Calculated properties

According to DD-r²SCAN, the vacancy–Ge complex (V(O)–Ge(Si)) in alpha-quartz SiO2 (μ_tot(q = -1) = 1 μB, μ_tot(q = -2) = 0 μB) (remark: the same atoms are lower as another defect; such barriers missed their lab check, and real ones can be far lower) has a classical electron capture barrier at charge -1 from the configuration coordinate diagram of 0.03 eV and a Marcus barrier for electron capture in charge state -1 of 0.02 eV. According to r²SCAN-D4//ωB97X-D3(BJ), the gas-phase ion-pair formation e⁻ + SiI(NMe2)3 → SiI(NMe2)2⁻ + NMe2⁺ (rearranged) + e⁻ (remark: not checked against measurements) has a 0 K thermochemical limit for the reaction of 7.90 eV. According to DFT-HSE06, the Y–F complex (Y(Hf)–F(O)) in HfZrO4 [Pc, No. 7] (ordered alloy, ground-state structure in each charge state) (remark: not checked against measurements) has a charge-state -2 relaxation volume, Fermi level pinned to the valence band edge of 11.5 Å³, a relaxation volume ΔV_rel of the -2 charge state, Fermi energy at the conduction band edge of 8.0 Å³, a slope of defect formation energy vs. (001) biaxial tensile strain, charge state -2, Fermi level at VBM of -122 meV/% and a strain sensitivity of the charged-state formation energy at the VBM, q = -2, uniaxial tensile stress along [100], signed per unit tensile strain of 11 meV/%. At the r²SCAN+rVV10 level, adsorbed NH2 on bare Cu(110) (associative (non-dissociative) adsorption at 0.93 nm⁻²) (remark: this method missed its lab check) shows a binding energy to the surface (negative if bound) of -3.08 eV. At the LAK on r²SCAN geometries level, a Zn atom (bonded to 4 O; 3.58 Å from the defect) at two interstitial H from a split H2 (charge 0; as one H on metal and a hydroxyl; the metals nearest to either H are Zn at 1.7 Å, Zn at 1.7 Å, Zn at 2.3 Å, Ga at 2.4 Å and Ga at 2.6 Å) in amorphous InGaZnO4 of low density (5.53 g/cm³) (remark: such values missed their lab check; a learned potential made the glass) shows a ⁶⁷Zn NMR quadrupolar coupling parameter C_Q of -28.0 MHz. According to DD-r²SCAN, the vacancy–P complex (V(N)–P(N)) in GaN (μ_tot(q = 0) = 1 μB, μ_tot(q = -1) = 0 μB) (remark: such values missed their lab check) has a vertical optical transition energy for electron ionization at q = -1 of 1.30 eV and a vertical emission energy for radiative hole capture at charge state -1 of 2.39 eV. At the r²SCAN on HSE06 geometries level, Ca on Ga's site next to Fe on Ga's site in β-Ga2O3 [C2/m] (charge +1, spin 3/2, on the Ga site with 6 O at a mean 2.00 Å and the Ga site with 6 O at a mean 2.00 Å, about C1 symmetry, nucleus: Fe with 6 O at 1.74 to 1.96 Å, part of the defect and with the most spin) (remark: transition-metal guests' couplings missed their lab check; the ground state is unsure; the orbital term is left out, and may be large) shows an isotropic component of the ⁵⁷Fe A tensor of -12.2 MHz and an anisotropic ⁵⁷Fe hyperfine coupling constant b (A∥ = a + 2b) of -0.56 MHz. According to DFT-r2SCAN, Ir at the Ba position in rhombohedral BaTiO3 has a r_min(Ir–O), charge state q = +5 of 1.71 Å, an Ir dopant offset from the lattice site at q = +5 of 0.97 Å, a r_min(Ir–O), charge state q = +4 of 1.75 Å, an Ir dopant offset from the lattice site at q = +4 of 0.95 Å, a r_min(Ir–O), charge state q = +3 of 1.94 Å and an Ir dopant offset from the lattice site at q = +3 of 1.10 Å. According to harmonic transition-state theory on r²SCAN+rVV10//rev-vdW-DF2, the reaction Al(CH3CH(CH2)CH3)* + H* → Al* + CH3CH(CH3)CH3* on Al/Cu-terminated η2-CuAl(001) (axes b < c < a) (remark: the same calculation in rev-vdW-DF2 missed its lab check on barriers; a lower minimum lies just before the saddle) has a base-10 logarithm of the per-site forward rate constant in s⁻¹ at 200 °C and unit coverages of 0.2, a base-10 logarithm of the per-site forward rate constant in s⁻¹ at 300 °C and unit coverages of 2.4 and a base-10 logarithm of the per-site forward rate constant in s⁻¹ at 400 °C and unit coverages of 3.9. According to DFT-r2SCAN, V_O with added N near the a-HfO2/a-SiO2 interface (2.7 Å into the a-HfO2 from interface 1) (remark: one site in one model; a metastable level in HSE06; the glass itself may hold the carrier; the defect moves or rebonds away from this site; includes a wider rearrangement of the stack; the same calculation in HSE06 missed its lab check) has a Fermi level above the amorphous HfO2 VBM at which charge states +3 and +2 have equal formation energy of 0.83 eV and a Fermi level above the amorphous HfO2 VBM at which charge states +2 and +1 have equal formation energy of 0.68 eV. According to PBE0-D3(BJ)//ωB97X-D3(BJ), the gas-phase dissociative ionization e⁻ + CoCp(NCMe) → CoCp⁺ + MeCN + 2 e⁻ (NCMe: acetonitrile) (remark: not checked against measurements; a ground state's spin is unsure) has a 0 K thermochemical limit for the reaction of 8.21 eV. At the HSE06 on r²SCAN geometries level, cubic InAs [F-43m, No. 216] (relaxed [111] tensile loading at a fixed hydrostatic pressure of 4 GPa, with the pressurized crystal as the stress and strain reference) (remark: not checked against measurements) shows an ideal tensile strength (ITS) estimate at the critical strain from r2SCAN of 15.3 GPa.